First-principles data

| crystal | space group | system | functional | remark | calculated band gap [eV] | measured |
|---|---|---|---|---|---|---|
| trigonal Sr₃Ga₃Ge₂TaO₁₄ | P321, #150 | +3% biaxial strain in the (0001) plane | GGA-PBEsol | - | 3.38 | - |
| tetragonal Y₂W | I4/mmm, #139 | at 4 GPa | HSE03 | - | 0.00 | - |
| trigonal Sn₄Pb₂STe₅ | P3m1, #156 | +3% uniaxial strain along [11-20], other dimensions held | PBE0 | doubtful: the cells may differ in a second way, such as a distortion that only some of them made, so their differences needn't come from the stated change | 1.14 | - |
| CO2 | Pbcn | at 4 GPa | HSE06+D3 | - | 8.58 | - |
| tetragonal BaCu₂O₂ | I4₁/amd, #141 | +1.5% biaxial strain in the (110) plane | HSEsol | - | 2.74 | - |
| Ti₂GaN MAX phase | - | +0.8% uniaxial strain along [1-100] | HSE | - | 0.00 | - |
| monoclinic In₃AlGaP₂As₃ | Pm, #6 | -1.6% uniaxial strain along [001] | Hartree-Fock | - | 6.73 | - |
| WMoPd4 | P4/mmm | - | PBEsol+SOC | - | 0.00 | - |
| CrPt2Cd | P4/mmm | - | HSE | - | 0.00 | - |
| delafossite YCuO₂ | R3̄m, #166 | +3% biaxial strain in the (0001) plane | B3LYP | - | 4.45 | unstrained YCuO2 (phase not stated): optical gap 3.5 eV |
| orthorhombic SrYMg₄Pt₂ | Amm2, #38 | +2% uniaxial strain along [100], other dimensions held | HSE03 | - | 0.00 | - |
| orthorhombic CoPt₅ | Amm2, #38 | - | HSE03 | - | 0.00 | - |
| A15 V3Ge | Pm-3n | +1.5% uniaxial strain along [110] | vdW-DF3-opt1 | - | 0.00 | unstrained V3Ge (A15, Pm-3n): band gap 0 eV (a metal, no gap) |
| HgZn3Se4 | P-4m2 | - | GGA-PBEsol | - | 0.45 | - |
| A15 V₃Ir | Pm3̄n, #223 | - | LDA (VWN) | - | 0.00 | band gap 0 eV (A15, a metal, no gap) |
| Ba2GeO4 | Ama2 | - | HSE | - | 5.26 | - |
| triclinic C₁₃H₁₂N₂O₂ | P1̄, #2 | +2.4% biaxial strain in the (001) plane | r2SCAN+D3(BJ) | - | 2.55 | - |
| monoclinic Ti₂ZrMoS₈ | P2/m, #10 | on the lattice of Ti2ZrMoSe8 | HSEsol | - | 0.00 | - |
| hexagonal RbLiMoO₄ | P6₃, #173 | - | B1WC | - | 6.10 | - |
| orthorhombic MnPt₂Ni₅ | Cmmm, #65 | on the lattice of MnFe2Ni5 | SCAN | - | 0.00 | - |
| tetragonal CoPd₄ | I4/m, #87 | no spin | r²SCAN | - | 0.00 | - |
| rhombohedral LiGe₂ | R3̄m, #166 | - | HSE | - | 0.00 | - |
| monoclinic RbSc₅Te₈ | C2/m, #12 | +2% uniaxial strain along [100] | r2SCAN0 | - | 1.99 | - |
| monoclinic ordered Sr₀.₅Ba₀.₅O₂ | C2, #5 | on the lattice of SrCaO4 | HSE | - | 5.32 | - |
| tetragonal Sc₅YN₆ | P4/mmm, #123 | - | GGA-PBEsol | - | 0.00 | - |
| hexagonal La₂O₃ | P3̄m1, #164 | +3% shear strain between [1-100] and [0001] | TASK | - | 5.17 | unstrained La2O3 (P-3m1): band gap 5.4 eV |
| rhombohedral SnNS₃ | R3̄, #148 | - | vdW-DF-cx | - | 0.00 | - |
| monoclinic TaTi₂Se₆ | C2/m, #12 | - | HSE06+D3(BJ) | - | 0.00 | - |
| monoclinic In₂Sb₂S₃Te₃ | P2/m, #10 | +2.4% shear strain between [100] and [010] | HSE06+D3(BJ) | - | 0.00 | - |
| rhombohedral Ir₃Co₄ | R3m, #160 | -1% uniaxial strain along [1-100] | HSEsol | - | 0.00 | - |
| orthorhombic Ta₂RuPt | Cmmm, #65 | -0.8% uniaxial strain along [001] | PBEsol+DMFT | - | 0.00 | - |
| MnCo2Pd | P3m1 | - | PBEsol+SOC | - | 0.00 | - |